Calculated properties

GW (G₀W₀@r2SCAN) predicts that CdSnGeZnSe₄ (space group No. 6) (remark: doubtful: differences from other cells or methods may come from unequal k-meshes, smearings or other settings) has a computed minimum direct energy gap of 1.589 eV.